corundum (aluminum(III) oxide), vanadium incorporated on the Al sublattice, total magnetization (μB): 0 for q = +2, 1 for q = +1 by DD-r2SCAN (remark: such values missed their lab check) => FWHM at 0 K of the luminescence from electron capture by a centre of charge +2 0.81 eV
amorphous multicomponent oxide with In, Ga and Zn cations in a mole ratio of 2:1:3, O atom (neighbours Zn at 1.90 Å (which has 4 O), Zn at 1.99 Å (5 O), In at 2.18 Å (5 O), Ga at 2.19 Å (5 O)), non-defective cell, melt-quench realization 2, spectrum broadened by 1 eV, photon energies calibrated using the experimental ZnO peak by r2SCAN with a full core hole (remark: not checked against measurements; a learned potential made the glass) => oxygen K-edge photoabsorption cross section at peak 1 of 2 1.14 Mb, cross section at the 2nd of 2 maxima in the O K-edge NEXAFS 0.85 Mb
monoclinic hafnium(IV) oxide (P21/c, No. 14), Te incorporated on the O sublattice (Te_O), charge +1, spin 1/2, on the O site with 3 Hf at a mean 2.08 Å, about C1 symmetry, nucleus: O with 4 Hf at 2.08 to 2.33 Å, 2.84 Å from the atom with the most spin by HSE06 (remark: this charge is never the stable one) => PAW-sphere p spin population of the atom 0.010 electrons
Ti-alloyed polar Pca2₁ Hf0.75Zr0.25O2 with Ti on 3.12% of cation sites, stress-free, Hf23Zr8TiO64 SQS supercell, one configuration by LDA (remark: not checked against measurements) => mean high-frequency relative permittivity 5.33
hydroxylated α-cristobalite SiO2(101) (single silanols, 4.9 OH/nm²), band of the Si-O stretch of OH bonded to Si (mixed with the bend of OH bonded to Si; motion of the slab's own bonds; the lower in wavenumber of 2 such; 2 modes per cell) at the reacting site after the step Hf-O-H* + HfCl4 → Hf-O-HfCl3* + HCl (earlier: HfCl4 binds at O-H and loses Cl as HCl, then H2O replaces the grafted group's Cl with OH, releasing HCl (three times)), 1.6 nm² surface cell by rev-vdW-DF2 (remark: the product may have lower forms) => ⟨d⟩ of the stretching bonds 1.640 Å
a free-standing (001) film of 6 cation layers cut from polar orthorhombic (Pca21) Hf0.5Zr0.5O2, polar axis c, Hf and Zr in alternate planes, with 1 HCl taken up on each face per 26 Å² cell, faces named by its polarization as cut by one-shot HSE06 on r2SCAN+rVV10 orbitals and geometries (remark: not checked against measurements; the film left that phase as it relaxed, and what it became depends on the search; rough, as the bare film leaves this phase) => binding energy per adsorbed HCl relative to the pristine film (negative for favorable binding) -1.772 eV
copper dialuminide (I4/mcm, No. 140), randomly placed W atoms on Al sites, 2.9 defects per 100 lattice sites, i.e. 4% of the Al sublattice by PBEsol => root-mean-square displacement of atoms from their ideal lattice positions 0.11 Å, maximum principal strain across cells, referenced to the volume-matched perfect crystal, with an uncertainty of up to 2 percentage points 0.9 %
Al(C2H5)3 adsorbed on Al-terminated Al3Ta(110) precovered with 5.0 C2H5 per nm², 1.4 nm² cell by optB88-vdW//rev-vdW-DF2 (remark: the same calculation in rev-vdW-DF2 missed its lab check on clean surfaces; it may split as it lands; an adsorbed state may be short-lived; it binds differently on the clean surface) => coverage-induced change in adsorption energy from the clean surface (positive if weaker) 0.60 eV
bilayer of a-SiO2 on top of a-InGaZnO4, O atom (bonded to 1 Ga at 1.92 Å, 2 Zn at 2.09 to 2.12 Å and 1 In at 2.17 Å; 2.8 Å from the defect's centre; 4.4 Å into the amorphous InGaZnO4 from the interface) at an O vacancy (charge 0; 2.2 Å into the amorphous InGaZnO4 from the interface) in a stack by HSE06 (remark: one small model of the interface) => ground-state intrinsic atomic orbital (IAO) charge on the oxygen atom -1.02 e
TS for the gas-phase reaction of WF6 with Si(OH)(OSiH3)3 to give W(OH)F5 and SiF(OSiH3)3, singlet path; second reactant: a molecular model of a lone silanol; surface modeled: silica by ωB97X-D3(BJ) => imag. freq. (abs. value) 42 cm⁻¹, Hirshfeld charge of the first reactant fragment 0.00 e
wurtzite BeO (P63mc), Pb on Be's site by DD-RSH-CAM (remark: spin-orbit coupling matters here, and is left out; the host's gap may be too wide) => (-1/-2) thermodynamic transition level above the valence band edge 9.59 eV, (-1/-2) thermodynamic transition level below the conduction band edge 2.07 eV
gas-phase protolysis Ru(C2H5)Cp(CO)2 + PH3 → Ru(PH2)Cp(CO)2 + C2H6 by PW6B95-D3(BJ)//ωB97X-D3(BJ) (remark: the same calculation in ωB97M-V missed its lab check on activation energies; part of the path wasn't followed, so the barrier may be higher) => singlet TS enthalpy relative to isolated reactants (T = 298 K) 187.8 kJ/mol
alpha-diarsenic triselenide, Ag incorporated on the As sublattice (Ag_As), site 4e (3 × Se, mean bond length 2.42 Å) by DD-RSH-CAM => minimum Ag–Se interatomic distance in charge state +2 2.63 Å, displacement of Ag from the lattice site in charge state +2 2.05 Å, minimum Ag–Se interatomic distance in charge state 0 2.64 Å, displacement of Ag from the lattice site in charge state 0 1.12 Å, minimum Ag–Se interatomic distance in charge state -2 2.60 Å, displacement of Ag from the lattice site in charge state -2 0.15 Å
gallium mononitride, Mn incorporated on the Ga sublattice complexed with B incorporated on the Ga sublattice (Mn_Ga–B_Ga), charge +2, Cs symmetry, local vibrational mode: the 3rd highest of 8 found about its light atoms, mostly of atoms other than the defect's B by r²SCAN => ν_harm 799 cm⁻¹
β-phase Si3N4(0001) with NH2 at 6.0 and NH at 6.0 per nm², following replacement of 6.0 NH2 per nm² with Cl, one impact of a neutral 25 eV Ar atom, incidence normal to the surface, impact site 0.1 Å from the uppermost Si atom, passing 1.00 Å from Cl sitting 1.7 Å above the top and 0.10 Å from Si sitting 0.1 Å below the top, target at 0 K, depths relative to the host's topmost atom, positive down by r2SCAN molecular dynamics (remark: one trajectory, not a mean) => projectile–nearest-atom separation at 37.6 fs 2.45 Å, projectile–nearest-atom separation at 49.6 fs 2.13 Å, projectile–nearest-atom separation at 112.5 fs 2.53 Å, projectile–nearest-atom separation at 156 fs 3.09 Å, projectile–nearest-atom separation at 177 fs 2.99 Å, projectile–nearest-atom separation at 214.5 fs 3.74 Å
Zn on Hf's site near the interface of amorphous HfO2 on amorphous InGaZn4O7, 5.9 Å into the amorphous HfO2 from interface 1, at a site bonded to 6 O by HSE06 (remark: one site in one model; shallow levels aren't counted; includes a wider rearrangement of the stack) => equilibrium charge state for E_F = E_VBM of a-InGaZn4O7 0.00 e, q(E_F = E_CBM), a-InGaZn4O7 -2 e
amorphous In-Ga oxide (In:Ga = 2:1), Ga atom (bonded to 5 O; 3.19 Å from the defect) at interstitial H (charge -1; as a hydroxyl; nearest metals In at 2.4 Å, In at 2.5 Å, In at 2.5 Å, In at 2.9 Å and Ga at 3.2 Å) by HSE06 on r2SCAN geometries (remark: such values missed their lab check; a learned potential made the glass; it may ionize in a larger cell; metals trap two of the electrons, and in HSE06 such forms are almost never as stable as charge +1; includes a lasting rearrangement of the glass) => C_Q (e²qQ/h) of ⁷¹Ga -14.0 MHz
Ca-Ge co-doped wurtzite GaN with 25% Ca and 25% Ge on the cation sites, 0 GPa, one Ga24Ca12Ge12N48 quasirandom supercell, spatially uniform +P to −P switching through P6_3/mmc by PBEsol (remark: the same calculation in r2SCAN+rVV10 missed its lab check; real films switch at far lower fields) => intrinsic coercive field for forward switching, from the steepest slope of the energy path 33.0 MV/cm, intrinsic coercive field for backward switching, from the steepest slope of the energy path 33.1 MV/cm
NaNbO3 perovskite, unstressed R3c structure, pseudo-cubic axes ordered a ≤ b ≤ c by LDA (remark: the same calculation in r2SCAN+rVV10 missed its lab check; functionals give different space groups; the cell is polar, so this may be a frozen ferroelectric's response) => relative contribution of the soft mode to the lattice dielectric constant along b 0.30, soft-mode fraction of the ionic dielectric constant along c 0.30
*W(C6H6) → *W + *C6H6 on W(110) by harmonic transition-state theory on RPBE//rev-vdW-DF2 => log10 of the backward rate constant in site⁻¹ s⁻¹ at 300 °C and unit coverages 7.6
diamond cubic Si (Fd-3m), In on Si's site next to interstitial O, net spin 0 μB at charge +1 and 1 μB at charge 0 by HISS => ΔQ (+1/0) 3.24 amu^½ Å, largest shift in atomic position between the relaxed +1 and 0 charge states 0.27 Å
monoclinic zirconium(IV) oxide, Hf incorporated on the Zr sublattice complexed with Al incorporated on the Zr sublattice (Hf_Zr–Al_Zr), charge -1, atom: O with 1 Al at 1.86 Å, 1 Zr at 2.03 Å and 1 Hf at 2.14 Å, 1.9 Å from the defect by r²SCAN => ground-state Bader charge of O -1.39 e, defect-induced change in the Bader charge on oxygen -0.09 e
MoO2Br2* + Al* → MoO2Br* + AlBr* on Mo(321) predosed to 5.4 Al per nm², supercell area of 1.11 nm² by harmonic transition-state theory on r2SCAN+rVV10//rev-vdW-DF2 (remark: the same calculation in rev-vdW-DF2 missed its lab check on clean surfaces' barriers; it may split as it lands; may be too fast, as any rise to the separated fragments isn't counted) => log10 of the site-normalized forward rate constant in s⁻¹ at unit coverages, 200 °C 8.5, log10 of the site-normalized forward rate constant in s⁻¹ at unit coverages, 300 °C 9.2, log10 of the site-normalized forward rate constant in s⁻¹ at unit coverages, 400 °C 9.7
HF* → F* + H* on tetragonal MoSi2(112), Si termination, F precoverage 9.7 nm⁻², supercell area of 1.24 nm² by rev-vdW-DF2 (remark: not checked against measurements; the surface itself rearranges; may include a further rebuilding of the surface) => surface reaction energy ΔE, each adsorbate in its own cell -0.71 eV